We ran binary-encounter-Bethe (BEB) theory on Hartree-Fock orbitals with an ωB97M-V threshold on gaseous GaHFCl (name: chlorofluorohydridogallium) (remark: not checked against measurements) and found that its ⟨σ$_{ion}$ v⟩ for Maxwellian electrons at kT_e = 2 eV is 7e-17 m³/s, its ⟨σ$_{ion}$ v⟩ for Maxwellian electrons at kT_e = 3 eV is 8.1e-16 m³/s, its ⟨σ$_{ion}$ v⟩ for Maxwellian electrons at kT_e = 5 eV is 6.7e-15 m³/s and its ⟨σ$_{ion}$ v⟩ for Maxwellian electrons at kT_e = 10 eV is 4e-14 m³/s.
We ran r²SCAN on an O atom (bonded to 2 In and 2 Ga; to 1 In and 2 Ga without the defect; 2.50 Å from the defect) at interstitial H (charge -1; as H on metal; nearest metals Ga at 1.6 Å, In at 2.0 Å, Ga at 2.9 Å, Ga at 3.1 Å and Ga at 3.1 Å) in amorphous InGaZnO$_4$ with a low mass density of 5.24 g cm⁻³ (remark: not checked against measurements; a learned potential made the glass; usually not the lowest form at this charge; without the cell's charged background, about 0.2 eV higher per unit of positive charge; with the core hole its sign may differ) and found that its O 1s binding energy shift in the initial-state approximation, relative to the O mean in the pristine film is -0.33 eV and its initial-state oxygen 1s core-electron binding energy minus that of the same atom without the defect is -0.52 eV.
When an O atom (in CH3O3S; bonded to S, and to Zr of the surface; one of 3 alike) of the adsorbed product of the step OH* + MeSO3H → O3SMe* + H2O on hydroxylated monoclinic ZrO2(-111), with 4.5 bridging OH per nm² (coverage 0.75 per nm²) is calculated with PBEsol ΔSCF on r2SCAN+rVV10 geometries (remark: its lab check passed, but had no case like this; the product may have lower forms), the O 1s binding energy (referenced to the vacuum level of the adsorbate-free surface, calibrated to one measured line) is 537.14 eV and the O 1s chemical shift referenced to the substrate's own O 1s line is 2.31 eV.
When tricarbonyl(trimethylenemethane)ruthenium adsorbed on a full inhibitor layer of butyl(dimethylamino)dimethylsilane (bound by SiMe2(nBu)(NMe2) + H* → SiC6H15* + C2H7N; 0.7 per nm²) on methyl-terminated amorphous SiO$_2$ with residual OH (2.8 Si-CH$_3$ and 1.4 OH per nm²), a model of SiOCH (1.45 nm² cell) is calculated with transition-state theory on r2SCAN+rVV10 (remark: not checked against measurements; one patch of a glass that a learned potential made; the slab may have a lower form; with estimated vibrations), the E$_a$(molecular desorption, 250 °C) in the Arrhenius rate law is 0.53 eV, the log10 of the desorption prefactor of the molecularly adsorbed species in s⁻¹ at 250 °C is 17.6, the log10 of the rate constant for non-dissociative desorption in s⁻¹ at 150 °C is 11.2 and the log10 of the rate constant for non-dissociative desorption in s⁻¹ at 250 °C is 12.5.
When the point defect P$_\text{Ge}$ in zinc blende GeSi (No. 216) (ordered model, charge +1, no free-carrier scattering, 1e20 defects/cm³) is calculated with PBEsol (partly with r2SCAN force constants) + T-matrix and Boltzmann transport (remark: the same calculation in r2SCAN missed its lab check on dopants that give free carriers; the real, disordered material conducts heat much less well), the mean inverse phonon lifetime at 0.5 THz from defect-induced force-constant changes alone is 0.00045 ns⁻¹, the mean inverse phonon lifetime at 1 THz from defect-induced force-constant changes alone is 0.0071 ns⁻¹, the mean inverse phonon lifetime at 1.5 THz from defect-induced force-constant changes alone is 0.046 ns⁻¹, the mean inverse phonon lifetime at 2 THz from defect-induced force-constant changes alone is 0.43 ns⁻¹, the mean inverse phonon lifetime at 3 THz from defect-induced force-constant changes alone is 17 ns⁻¹ and the mean inverse phonon lifetime at 4 THz from defect-induced force-constant changes alone is 17 ns⁻¹.
When the point defect Ta$_\text{i}$ in beta-silicon nitride (in its lowest form at each charge) is calculated with r²SCAN (remark: the supercell may bias an open shell's anisotropy; not checked against measurements), the lowest eigenvalue of the elastic dipole tensor in charge state 0 (positive for lattice expansion) is 1.1 eV, the second-largest principal component of the elastic dipole tensor for charge state 0 (positive if the defect expands the lattice) is 1.1 eV and the largest principal value of the elastic dipole tensor in charge state 0 (positive for lattice expansion) is 19.4 eV.
We ran r²SCAN on B2 PdCu (Pm-3m) (remark: not checked against measurements) and found that its squared Drude plasma energy is 35.8 eV².
We ran PBEsol on the band of the bend of OH bonded to two Al and Hf (the higher in wavenumber of 2 such; 2 modes per cell) at the reacting site after the step O-HfCl3* + H2O → O-HfCl2(OH)* + HCl (earlier: HfCl4 binds at O-H and loses Cl as HCl) on hydroxyl-terminated α-Al$_2$O$_3$(0001) (15.3 μ-OH/nm²) (1.4 nm² cell) (remark: such values missed their lab check in r2SCAN+rVV10; the product may have lower forms) and found that its ω$_{harm}$ (intensity-weighted mean) is 1070 cm^-1.
We ran a collision-limit estimate on ωB97M-V//PBE0-D3(BJ) on the gas-phase reaction Hf(OH)4 → Hf(OH)3 + OH (remark: not checked against measurements) and found that its log10 k$_∞$ (s⁻¹), upper bound, 200 °C is -42.9, its log10 k$_∞$ (s⁻¹), upper bound, 300 °C is -32.5 and its log10 k$_∞$ (s⁻¹), upper bound, 400 °C is -25.3.
We ran PBE0-D3(BJ)//ωB97X-D3(BJ) on the gas-phase dissociative ionization e⁻ + IrCp(CO)(N2) → IrCp(N2) + CO⁺ + 2 e⁻ (remark: not checked against measurements) and found that its thermochemical onset at 0 K is 16.91 eV.
We ran r²SCAN on Na diffusing interstitially in CuAu-I ordered InGaAs$_2$ (No. 115) (an ordered alloy, path: the lowest for long-range travel within one plane, charge +1) (remark: a rival form or path lies close; not checked against measurements) and found that its minimum eigenvalue of ΔP$_{ij}$ = P$_{ij}$(saddle) − ⟨P$_{ij}$(ground state)⟩, averaged over orientations, P being the elastic dipole tensor (positive for expansion) is -3.1 eV, its ΔP$_2$ (ΔP$_1$ ≤ ΔP$_2$ ≤ ΔP$_3$), principal values of the saddle-point elastic dipole minus the orientation-averaged ground-state dipole, positive = expansive is 3.2 eV and its highest principal value of the activation elastic dipole tensor (saddle point minus orientation-averaged ground state, positive for expansion) is 4.0 eV.
We ran PBEsol on r2SCAN geometries on a Rh vacancy at the coherent (111) twin boundary in Rh (rhodium) (No. 225) (remark: not checked against measurements) and found that its E$_{seg}$ at the site nearest the fault plane, negative for binding is -0.149 eV.